Computed values

rock-salt magnesium monosulfide; WC; hole conductivity effective mass (directional harmonic mean) 0.488 m0
AlAsPY in R3m, rhombohedral; LDA; electron effective mass 0.49 m0
C$_{2}$CaHfNi$_{2}$ in P$\bar{4}$m2, tetragonal; PET-OMat-S (machine-learned potential); mean atomic volume 14.5 Å3/atom
beryllium dichloride in Fm$\bar{3}$m, cubic; r²SCAN+D3(BJ); energy relative to the Ibam phase 1128 meV/atom
BSi$_{2}$Ti$_{6}$ in P$\bar{6}$2m, hexagonal, [1$\bar{1}$00]–[0001] shear strain: +3%; PET-OMAD-S (machine-learned potential); E$_{strain}$ 4.293 meV/atom; shear stress component 3.214 GPa
CeLaSb$_{2}$Te$_{2}$ in P4mm, tetragonal, under uniaxial strain of -0.5% in the [100] direction; PBEsol; highest spin magnetic moment among all atomic sites 0.583 μ_B; E$_{strain}$ 0.174 meV/atom; uniaxial stress σ (positive in tension) -0.369 GPa
lead metaantimonate in P$\bar{3}$1m, trigonal; PBEsol (remark: without LO-TO splitting); maximum zone-center phonon frequency (no LO-TO splitting) 640 1/cm
BeCd$_{3}$S$_{2}$Se$_{2}$ in P3m1, trigonal; PBE; ΔH$_{f}$ -0.61 eV/atom
Cu$_{3}$Fe$_{2}$MnO$_{6}$ in P$\bar{1}$, triclinic; PBE+U; mean atomic volume 10.8 Å3/atom
CoPd$_{2}$Si$_{6}$ in Immm, orthorhombic; PBE; ΔH$_{f}$ -0.24 eV/atom
tetrataenite (FeNi), initial space group Cmmm; PBE; net magnetization 1.58 μB/atom [lab value: Fe0.5Ni0.5 (alloy, Fm-3m): saturation moment per atom = 1.56 μB (single crystal, 300 K, disordered, volume magnetization)]
zinc-blende GaN in F-43m; LDA; electron effective mass 0.16 m0 [lab value: electron mass = 0.15 m_e (zincblende)]
C$_{3}$N$_{3}$Nb$_{2}$Ti$_{4}$ in Pm, monoclinic, +1.6% (001) biaxial strain; PBE; electronic density of states near the Fermi level (within about 0.4 eV) 0.343 states/eV per atom
As$_{2}$In$_{3}$P in Pmm2, orthorhombic, -1% (001) biaxial strain; GFN1-xTB (tight binding); mean atomic volume 27.3 Å3/atom
GaInP$_{2}$ in Cm, monoclinic, under uniaxial strain of -0.75% in the [100] direction; PBEsol; calculated min. direct gap 0.771 eV [lab value: unstrained Ga0.5In0.5P (alloy, F-43m): band gap = 1.9 eV (298 K, direct, random alloy (disordered Ga/In))]
MnFeCo4Ni2 in P3m1, +2% biaxial strain in the (0001) plane; r²SCAN; net magnetization 1.82 μB/atom